Simulation summary

Task: estimate the r²SCAN result for the (101) surface of ZrAl3 intermetallic [I4/mmm] (D023 structure, 15.6 Å slab, with a stepped cut in a cell of 8.00 × 9.06 Å at 77°, on one of the slab's two faces, for the Al atom 0.50 Å below the outermost atom).
Answer: Bader effective charge Q -0.41 e and nearest-neighbor Al-Al distance 2.554 Å

Q: What does r²SCAN give for the (101) surface of VAl3 [I4/mmm] (D022 structure, 17.0 Å slab, with a stepped cut in a cell of 4.89 × 7.21 Å at 74°, for the outermost Al atom) (remark: r2SCAN probably overstates the clean faces' magnetism)?
A: The Bader effective charge Q is -0.21 e, the nearest Al–V separation is 2.642 Å and the magnetic moment on the atom is 0.03 μ_B.

Q: What does r²SCAN give for the (010) surface of ZrSi2 (zirconium silicide) [Cmcm] (C49 structure, axes c < a < b, 22.3 Å slab, with a stepped cut in a cell of 3.67 × 7.37 Å, on one of the slab's two faces, for the Zr atom 1.40 Å below the outermost atom)?
A: The Bader effective charge Q is 1.41 e and the nearest Zr–Si separation is 2.679 Å.

Task: estimate the r²SCAN result for Cd (10-10) [P63/mmc] (15.4 Å slab model terminated at a 1.71 Å interplanar gap, reconstruction in a 2.96 Å by 11.61 Å lateral cell, Cd lying 0.23 Å inward of the highest surface atom) (remark: may depend on the slab's thickness).
Answer: Bader effective charge Q 0.03 e and nearest-neighbor Cd-Cd distance 2.922 Å

Task: estimate the r²SCAN result for the (10-10) surface of Ni2Al3 intermetallic [P-3m1] (D513 structure, 17.3 Å slab, cut between atomic planes 1.16 Å apart, with Al outermost on one side and Ni and Al on the other, reconstructed in a cell of 6.30 × 6.30 Å at 101°, on the side cut with Al outermost, for the Ni atom 2.21 Å below the outermost atom).
Answer: Bader effective charge Q -2.53 e and nearest Ni–Al separation 2.421 Å

Task: estimate the r²SCAN result for the (100) surface of CdTe (cadmium telluride) [F-43m] (slab thickness 19.7 Å, stepped cleavage surface, lateral cell dimensions 6.55 × 6.55 Å, Te at depth 0.08 Å from the uppermost atom) (remark: the clean faces are a reconstruction, which may need heat to form; may depend on the slab's thickness).
Answer: Bader effective charge Q -0.50 e and nearest Te–Cd separation 2.636 Å

Q: What does r²SCAN give for the (100) surface of IrSi (iridium silicide) [Pnma] (MnP-type structure, axes b < a < c, 16.6 Å slab, with a stepped cut in a cell of 6.50 × 7.06 Å at 63°, on one of the slab's two faces, for the Ir atom 0.63 Å below the outermost atom)?
A: The Bader effective charge Q is -1.26 e and the nearest Ir–Si separation is 2.339 Å.

Task: estimate the r²SCAN result for the (001) surface of ZrO2 (zirconium oxide) [P42/nmc] (tetragonal structure, 15.7 Å slab, cut between atomic planes 0.56 Å apart, with O outermost on both sides, reconstructed in a cell of 3.60 × 7.20 Å, for the Zr atom 0.92 Å below the outermost atom).
Answer: Bader effective charge Q 2.61 e and nearest Zr–O separation 1.988 Å

Q: What does r²SCAN give for the (10-11) surface of Re [P63/mmc] (16.8 Å slab, cut between atomic planes 1.75 Å apart, reconstructed in a cell of 5.24 × 5.51 Å at 105°, for the Re atom 0.30 Å below the outermost atom) (remark: in r2SCAN the structure is unstable, or nearly so, even before it's strained)?
A: The Bader effective charge Q is -0.05 e and the nearest-neighbor Re-Re distance is 2.529 Å.

Q: What does r²SCAN give for the (11-20) surface of ZrB2 (zirconium boride) [P6/mmm] (stepped AlB2-type slab (15.8 Å thick, 5.49 × 7.10 Å lateral cell), one of its two surfaces, B at 1.51 Å depth below the top atom)?
A: The Bader effective charge Q is -1.21 e and the nearest-neighbor B-B distance is 1.767 Å.